the gas-phase oxidative addition Ru(Me-amd)2(CO) + Si2H6 → Ru(Me-amd)2(SiH3)2(CO), Me-amd: N,N'-dimethylacetamidinate | transition-state theory with Eckart tunneling on PW6B95-D3(BJ)//ωB97X-D3(BJ) (remark: the same calculation in ωB97M-V missed its lab check on rates; overstated, as the saddle lies below the reactants; may be far slower at low pressure) | decadic logarithm of the reaction rate constant in cm³ per molecule per second at 100 °C in the high-pressure limit: -12.5 | decadic logarithm of the reaction rate constant in cm³ per molecule per second at 200 °C in the high-pressure limit: -13.1 | decadic logarithm of the reaction rate constant in cm³ per molecule per second at 300 °C in the high-pressure limit: -13.4 | decadic logarithm of the reaction rate constant in cm³ per molecule per second at 400 °C in the high-pressure limit: -13.6
protolytic ligand substitution of RhCl(PF3)2(g) with (CH3)2NNH2(g) that produces Rh(CH3N(CH3)NH)(PF3)2(g) and releases HCl(g) | transition-state theory with Eckart tunneling on PBE0-D3(BJ)//ωB97X-D3(BJ) (remark: the same calculation in ωB97M-V missed its lab check on rates; overstated, as the saddle lies below the reactants; the pair may be trapped as a complex) | decadic logarithm of the reaction rate constant in cm³ per molecule per second at 100 °C in the high-pressure limit: -9.6 | decadic logarithm of the reaction rate constant in cm³ per molecule per second at 200 °C in the high-pressure limit: -10.2 | decadic logarithm of the reaction rate constant in cm³ per molecule per second at 300 °C in the high-pressure limit: -11.1 | decadic logarithm of the reaction rate constant in cm³ per molecule per second at 400 °C in the high-pressure limit: -11.8
protonolysis reaction RuF5(g) + H2O2(g) → Ru(OOH)F4(g) + HF(g) | transition-state theory with Eckart tunneling on ωB97M-V//ωB97X-D3(BJ) (ωB97X-V for some structures) (remark: this method missed its lab check on rates; overstated, as the saddle lies below the reactants) | decadic logarithm of the reaction rate constant in cm³ per molecule per second at 100 °C in the high-pressure limit: -9.5 | decadic logarithm of the reaction rate constant in cm³ per molecule per second at 200 °C in the high-pressure limit: -9.8 | decadic logarithm of the reaction rate constant in cm³ per molecule per second at 300 °C in the high-pressure limit: -10.3 | decadic logarithm of the reaction rate constant in cm³ per molecule per second at 400 °C in the high-pressure limit: -10.7
the gas-phase ligand exchange InCl3 + SiH2I2 → InCl2I + SiH2ClI | transition-state theory with Eckart tunneling on r2SCAN-D4//ωB97X-D3(BJ) (remark: not checked against measurements) | decadic logarithm of the reaction rate constant in cm³ per molecule per second at 100 °C in the high-pressure limit: -17.8 | decadic logarithm of the reaction rate constant in cm³ per molecule per second at 200 °C in the high-pressure limit: -17.2 | decadic logarithm of the reaction rate constant in cm³ per molecule per second at 300 °C in the high-pressure limit: -16.8 | decadic logarithm of the reaction rate constant in cm³ per molecule per second at 400 °C in the high-pressure limit: -16.5
the gas-phase protolysis In(CH3O)2(CH3) + CH3OH → In(CH3O)3 + CH4 | transition-state theory with Eckart tunneling on CCSD(T)//ωB97X-D3(BJ) (remark: the same calculation in ωB97M-V missed its lab check on rates; its basis overbinds saddles with such heavy atoms, so the barrier is probably too low) | decadic logarithm of the reaction rate constant in cm³ per molecule per second at 100 °C in the high-pressure limit: -23.8 | decadic logarithm of the reaction rate constant in cm³ per molecule per second at 200 °C in the high-pressure limit: -21.9 | decadic logarithm of the reaction rate constant in cm³ per molecule per second at 300 °C in the high-pressure limit: -20.7 | decadic logarithm of the reaction rate constant in cm³ per molecule per second at 400 °C in the high-pressure limit: -19.7
gas-phase protolysis TiCp(OH)Cl2 + H2O → TiCp(OH)2Cl + HCl | transition-state theory with Eckart tunneling on PBE0-D3(BJ)//ωB97X-D3(BJ) (remark: the same calculation in ωB97M-V missed its lab check on rates) | decadic logarithm of the reaction rate constant in cm³ per molecule per second at 100 °C in the high-pressure limit: -18.7 | decadic logarithm of the reaction rate constant in cm³ per molecule per second at 200 °C in the high-pressure limit: -17.8 | decadic logarithm of the reaction rate constant in cm³ per molecule per second at 300 °C in the high-pressure limit: -17.2 | decadic logarithm of the reaction rate constant in cm³ per molecule per second at 400 °C in the high-pressure limit: -16.7
homogeneous gas reaction in which BH2CH3 and SiH4 swap ligands to yield BH3 and SiH3CH3 | transition-state theory with Eckart tunneling on PBE0-D3(BJ)//ωB97X-D3(BJ) (remark: not checked against measurements) | decadic logarithm of the reaction rate constant in cm³ per molecule per second at 100 °C in the high-pressure limit: -22.0 | decadic logarithm of the reaction rate constant in cm³ per molecule per second at 200 °C in the high-pressure limit: -20.3 | decadic logarithm of the reaction rate constant in cm³ per molecule per second at 300 °C in the high-pressure limit: -19.2 | decadic logarithm of the reaction rate constant in cm³ per molecule per second at 400 °C in the high-pressure limit: -18.3
protonolysis reaction Rh(CH2CHCH2)(CO)2(g) + CH3CH2OH(g) → Rh(CH3CH2O)(CO)2(g) + CH3CHCH2(g) | transition-state theory with Eckart tunneling on PW6B95-D3(BJ)//ωB97X-D3(BJ) (remark: the same calculation in ωB97M-V missed its lab check on rates) | decadic logarithm of the reaction rate constant in cm³ per molecule per second at 100 °C in the high-pressure limit: -23.9 | decadic logarithm of the reaction rate constant in cm³ per molecule per second at 200 °C in the high-pressure limit: -22.1 | decadic logarithm of the reaction rate constant in cm³ per molecule per second at 300 °C in the high-pressure limit: -20.9 | decadic logarithm of the reaction rate constant in cm³ per molecule per second at 400 °C in the high-pressure limit: -20.0
the gas-phase ligand exchange TaH(CH3)3Cl + SiH4 → TaH2(CH3)3 + SiH3Cl | transition-state theory with Eckart tunneling on PBE0-D3(BJ)//ωB97X-D3(BJ) (remark: not checked against measurements) | decadic logarithm of the reaction rate constant in cm³ per molecule per second at 100 °C in the high-pressure limit: -24.8 | decadic logarithm of the reaction rate constant in cm³ per molecule per second at 200 °C in the high-pressure limit: -22.5 | decadic logarithm of the reaction rate constant in cm³ per molecule per second at 300 °C in the high-pressure limit: -20.9 | decadic logarithm of the reaction rate constant in cm³ per molecule per second at 400 °C in the high-pressure limit: -19.8
gas-phase conversion of RuOF4 to RuO(SiCl3)F3 via silylation by SiHCl3 with release of HF | transition-state theory with Eckart tunneling on PW6B95-D3(BJ)//ωB97X-D3(BJ) (remark: not checked against measurements) | decadic logarithm of the reaction rate constant in cm³ per molecule per second at 100 °C in the high-pressure limit: -33.1 | decadic logarithm of the reaction rate constant in cm³ per molecule per second at 200 °C in the high-pressure limit: -29.3 | decadic logarithm of the reaction rate constant in cm³ per molecule per second at 300 °C in the high-pressure limit: -26.8 | decadic logarithm of the reaction rate constant in cm³ per molecule per second at 400 °C in the high-pressure limit: -24.9